Calculated properties

m-hafnium oxide, O-site N complexed with a Cu interstitial (N_O–Cuᵢ), charge +1, spin 1/2, on the O site with 3 Hf at a mean 2.08 Å, about C1 symmetry, nucleus: Cu with 1 N at 1.90 Å, 3 O at 1.94 to 1.95 Å and 2 Hf at 2.52 to 2.54 Å, part of the defect and with the most spin by PBEsol on HSE06 geometries (remark: transition-metal guests' couplings missed their lab check; much of the isotropic part may be the PAW potential's error; the orbital term is left out, and may be large) -> Fermi contact contribution to the ⁶³Cu hyperfine coupling -94.1 MHz
MgO [Fm-3m], Cu on Mg's site, charge +1, spin 1, about Oh symmetry, nucleus: Cu with 6 O at 2.03 Å, part of the defect and with the most spin by hybrid DFT (HSE06) (remark: transition-metal guests' couplings missed their lab check; much of the isotropic part may be the PAW potential's error; the orbital term is left out, and may be large) -> Fermi contact contribution to the ⁶³Cu hyperfine coupling -303 MHz